Calculated properties

HISS+SOC predicts that tetragonal SiGeS4 in I4_1/a (remark: doubtful: it includes the strain energy of another functional's geometry) has an alloy formation enthalpy from the P42/nmc parent compounds GeS2 and SiS2 of -4.713 meV atom⁻¹.